Computed values

Formula & Symmetry & System & Functional & Local spin population from Voronoi analysis [electrons] \\
\hline
InGaZnO4 & P2/m & Hf on In's site next to a vacancy of Ga, Ga and Zn ordered in rows, charge -1, spin 1/2, on the In site with 6 O at a mean 2.19 Å, about C1 symmetry, nucleus: Hf with 7 O at 1.97 to 2.41 Å, part of the defect, 4.5 Å from the atom with the most spin & hybrid DFT (HSE06) & 0.000 \\